LAK on r²SCAN geometries predicts that a Zn atom (with a share of the trapped electrons; neighbours O at 1.92, 2.00 and 2.16 Å; nearest metal In at 2.63 Å; 1.57 Å from the defect) at an O vacancy with one H 4.1 Å away (charge -1; as H on metal; the missing O was bonded to 2 In and 2 Zn; the metals nearest to the vacant site are Zn at 1.6 Å, In at 1.8 Å, In at 2.5 Å, In at 3.1 Å and Zn at 3.3 Å) in a-InZnO (In:Zn = 1:1) (remark: such values missed their lab check; a learned potential made the glass; metals trap two of the electrons, and in HSE06 such forms are almost never as stable as charge +1; the sign means little, as η is near 1) has a ⁶⁷Zn quadrupolar coupling constant C_Q of 21.5 MHz and a η_Q of 0.80.
RPBE on rescaled r²SCAN geometries gives a freestanding nanowire (growth direction [100], diameter 0.81 nm) of cubic OsSi (osmium monosilicide) (Pm-3m) (12-atom Os6Si6 repeat unit) (remark: this method missed its lab check on elements' work functions) a WF of 4.50 eV.
DFT-PBEsol predicts that interstitial F at the 1/2⟨110⟩ edge dislocation in Ag (Fm-3m) (Burgers vector 1/2⟨110⟩, line along ⟨112⟩, glide plane (111), one defect per 9.9 Å of line) has a F nearest-neighbour distance in bulk of 2.29 Å and a Löwdin charge of F in the bulk of -0.66 e.
r²SCAN+rVV10 gives Pca2₁ HfO2 with 6.25% Sc on cation sites, compensated by vacancies on 1.56% of O sites (film orientation (111), biaxial strain +3%, one Hf30Sc2O63 SQS, switching path: uniform, via tetragonal) (remark: the tetragonal structure is distorted) an anion switching displacement relative to the cations (mean) of 0.460 Å and an anion effective charge Z_eff averaged over its displacement of -1.92 e.
G0W0@ωB97X-D3(BJ)//ωB97X-D3(BJ) predicts that gaseous AlH2(vinyl) (name: dihydrido(vinyl)aluminium) (remark: not checked against measurements) has a binding energy of occupied level 8 counted down from the HOMO, degenerate levels counted once of 24.2 eV.
r²SCAN+rVV10 gives the reaction Si-O + H2 → Si-H + H-O of one molecule with one Si-O bond in a-ZrSiO4 (at one 1.61 Å bond of the attacked SiO4 unit, selected for low transition-state energy, the leaving O bridging 1 Si and 1 Zr at an angle of 126°) (remark: a learned potential made the glass) a ZPE correction to the energy of the unreacted molecule next to the bond (relative to the free gas and bare glass) of 0.09 eV.
r²SCAN+rVV10 predicts that 0.9 HBr nm⁻² on initially bare 4H-SiC(11-20) (1.07 nm² surface cell) (remark: from a provisional projection) has a mean ICOHP per Br-Si bond, added Br with 1 Si neighbors of -6.54 eV and a ⟨ICOBI⟩(Br–Si), added Br, CN_Si = 1 of 0.88.
r²SCAN+rVV10 predicts that initially unpassivated RuAl(110) with oxygen adsorbed to an areal density of 12.0 atoms/nm² (1.00 nm² surface cell) (remark: a rebuilt layer, which a real surface needn't reach; r2SCAN+rVV10's magnetism here may be an artefact) has a mean net Bader charge before modification, lifted surface Al atoms bonded to 4 added O atoms of 2.16 e and an average Bader atomic charge after the modification, for lifted surface Al bonded to 4 of the added O of 2.57 e.
RPBE//r²SCAN+rVV10 gives the etch step (*NH)2(*O)Si(OH) + HF(g) + NH3(g) → (*NH)2SiF(OH) + *OH + NH3(g) (HF breaking the Si-O back bond, with NH3 as the proton's relay) on a-Si2N2O (1.7 NH2 nm⁻², 3.4 OH nm⁻², 3.4 NH nm⁻²) (cleavage of the 1.66 Å bond of the Si initially coordinated by O at 1.62 and 1.66 Å and N at 1.70 and 1.73 Å, cell area 1.18 nm²) (remark: not checked against measurements; its edge-sharing tetrahedra may be unusually reactive; one patch of a glass that a learned potential made; one site of one small amorphous model; the surface is metastable, as it has a lower form) a ΔE (separated reactants → separated products) of -0.58 eV, a reaction energy from separated reactants to adsorbed products of -0.68 eV and a desorption energy E_des of the volatile product of 0.09 eV.
DFT-r2SCAN predicts that an O atom (bonded to 1 In and 2 Ga; 3.64 Å from the defect) at interstitial H (charge -1; as H on metal; nearest metals Ga at 1.6 Å, Ga at 2.9 Å, In at 3.4 Å, In at 3.4 Å and Ga at 3.5 Å) in a-InGaO (In:Ga = 1:5) (remark: such values missed their lab check; a learned potential made the glass; usually not the lowest form at this charge) has a C_Q(¹⁷O) of 5.37 MHz and a η_Q of 0.29.
harmonic transition-state theory on r²SCAN+rVV10//rev-vdW-DF2 predicts that the reaction Al(N(CH3)2)2(iPr-amd)* → Al(N(CH3)2)2* + iPr-amd* on Al/Cu-terminated θ-CuAl2(101) (iPr-amd: N,N'-diisopropylacetamidinate) (remark: the same calculation in rev-vdW-DF2 missed its lab check on barriers; the surface itself rearranges; DFT didn't follow the whole path) has a 200 °C forward rate constant, log10(k/s⁻¹) of -4.3, a 300 °C forward rate constant, log10(k/s⁻¹) of -1.4, a 400 °C forward rate constant, log10(k/s⁻¹) of 0.6, a log₁₀(k_−1/s⁻¹), reverse step, per site with θ = 1 for each reacting adsorbate, T = 300 °C of -2.8 and a base-10 logarithm of the reactive sticking coefficient at 300 °C of -4.6.
DFT-r2SCAN predicts that a Ga atom (bonded to 4 O; 3.61 Å from the defect) at an O vacancy (charge 0; the missing O was bonded to 1 In and 3 Ga; nearest metals Ga at 1.5 Å, Ga at 2.0 Å, Ga at 2.4 Å, In at 2.5 Å and Ga at 3.2 Å) in amorphous indium gallium zinc oxide with an atomic ratio of In:Ga:Zn = 1:4:1 (remark: such values missed their lab check; a learned potential made the glass) has a C_Q(⁷¹Ga) of 27.9 MHz and a η_Q of 0.32.
r²SCAN+rVV10//rev-vdW-DF2 gives I loss from cyclo[C(CH2CH3)(SiI2)CHCHCHCH]* to the surface, giving cyclo[C(CH2CH3)(SiI)CHCHCHCH]* + I*, on Co/Si-terminated CoSi2(110) (remark: not checked against measurements) a ΔE_rxn (species adsorbed separately) of -0.25 eV.
ωB97M-V//ωB97X-D3(BJ) gives the protonolysis reaction Al(CH3)2(OH)(g) + H2O(g) → Al(CH3)(OH)2(g) + CH4(g) a κ_Eckart (highest TS, 100 °C) of 1, a κ_Eckart (highest TS, 200 °C) of 1, a κ_Eckart (highest TS, 300 °C) of 1 and a κ_Eckart (highest TS, 400 °C) of 1.
r²SCAN+rVV10 predicts that the reaction N-Zr(NMe2)3* + NH3 + NH3 → N-Zr(NH2)(NMe2)2* + HNMe2 + NH3 (co-reactant's ligand exchange; following N-H* + Zr(NMe2)4 → N-Zr(NMe2)3* + HNMe2; the grafted Zr is bonded to one NH and one NH2 of the surface) on β-Si3N4(0001) with 6.0 NH2 and 6.0 NH per nm² (1.50 nm² cell) (remark: not checked against measurements; includes a rearrangement of the surface) has a coadsorption energy of the two molecules before reaction (negative when bound) of -0.97 eV.
DFT-HSE06 predicts that interstitial hydrogen in amorphous indium tin zinc oxide (In:Sn:Zn = 1:1:1) (Δμ = 0 relative to ½H2, E_F = CBM, sample 3 with 150 atoms) (remark: a learned potential made the glass; the activation energy is too high, to judge by measurements on In-Ga-Zn oxides) has a ΔE_f(min) + ΔE_m(long-range) for charge state +1 of -0.19 eV.
RPBE on r²SCAN+rVV10 geometries predicts that an orthorhombic (Pca2_1) HfO2(001) ferroelectric capacitor with W(110) electrodes at zero bias (8 cation planes thick, bcc W strained to fit the film, abrupt single-domain model, polarization counted from cubic fluorite, with 1/2 H added for each outermost cation at its top interface, at the top electrode) (remark: the same calculation in r2SCAN+rVV10 missed its lab check; includes any change in the interface's bonding) has a Φ_n(P away from electrode) − Φ_n(P toward electrode) of -0.17 eV.
transition-state theory on r²SCAN+rVV10 gives the reaction Si-CH3 + CH3OH → Si-OCH3 + CH4 of one molecule with one Si-CH3 bond in low-k organosilicate glass (SiCOH) with a 1:3 CH3:Si ratio (Si30C10O55H30 supercell) (d(Si–C) = 1.83 Å for a single typical bond, Si–O = 1.61, 1.63, 1.65 Å and Si–C = 1.83 Å at the attacked Si, leaving C bound to 3 H and 1 Si at 110°, 111°, 112° to the bond) (remark: not checked against measurements; the glass is a bond-switching model; may be several orders of magnitude too high; no tunnelling or back reaction) a log10(k/s⁻¹) at 25 °C, with the molecule already next to the bond of -22.7 and a base-10 logarithm of the per-bond reaction rate in s⁻¹ under equilibrium with the gas phase (p = 1 bar, T = 25 °C) of -22.9.
r²SCAN on HSE06 geometries predicts that Li_Al-S_N in AlN (aluminium nitride) (0 charge state, S = 1/2, symmetry close to Cs) has a total spin population on the Al atoms of 0.00 electrons, a total spin population on the Li atoms of 0.03 electrons, a total spin population on the N atoms of 0.93 electrons and a total spin population on the S atoms of 0.04 electrons.
r²SCAN+rVV10 predicts that a single Zr atom adsorbed at the B step edge (triangular microfacet) of Ir(111) (remark: this method missed its lab check on metal adatoms; the program warned about an electronic state) has a step-foot adsorption energy, E_ads = E(slab+atom) − E(slab) − E(atom) of -8.776 eV.
PBE0-D3(BJ)/SMD//B3LYP-D4 gives the aqueous cleavage of the Si-O bond of Si(CH3)2(OH)-OSi(OH)3 (a cluster model of a low-k organosilicate) by HF with H3PO4 (3 further explicit waters, etchant at 1 mol/L, its parts already together, associative path) (remark: this method missed its lab check) an overall free-energy barrier ΔG‡ (25 °C, largest climb from the reactants or any earlier minimum) of 78.7 kJ mol⁻¹ and a log10(k_Eyring/s⁻¹) per bond at 25 °C with 1 mol/L pre-associated etchant of -1.0.
r²SCAN on HSE06 geometries gives the Na_Mg defect in MgO (magnesia) (charge 0, spin 1/2, about Cs symmetry, nucleus: O with 6 Mg at 2.09 to 2.13 Å, 2.9 Å from the atom with the most spin, mean of 2 alike) (remark: HSE06, which gave the structure, may spread the hole too far; its structure isn't quite that of the measured centre; in a test radical the isotropic part was over 25% off the all-electron value) a ¹⁷O Fermi contact term of -3.86 MHz and a ¹⁷O anisotropic hfi parameter (A∥ − a)/2 of -6.23 MHz.
r²SCAN+rVV10 gives InMe3 adsorbed on Si(111), with one OH on each top Si atom (associative (non-dissociative) adsorption at 0.87 nm⁻²) (remark: an idealized termination; at best metastable, as a reacted form is lower in r2SCAN+rVV10) a surface deformation energy of 0.15 eV, a deformation energy of the adsorbate of 0.08 eV, an interaction energy (E_int) of the distorted fragments, adsorbate and surface of -1.05 eV and a nonlocal correlation contribution to the adsorption energy (dispersion) of -0.31 eV.
DFT-PBEsol predicts that t-phase ZrO2 (P42/nmc) anion-doped with S on 1.56% of the anion sublattice (Zr32O63S cell at its equilibrium lattice parameters) (remark: not checked against measurements) has a smallest pseudocubic lattice constant of 5.101 Å, a length of the middle pseudocubic axis of 5.105 Å and a longest cell edge in the pseudocubic setting of 5.225 Å.